1. AsSbSeTe2 in R3m: HSE06@PBE (remark: doubtful: the step to a band edge, which was taken from another method's bands, may not hold here) calculated energy gap 0.2 eV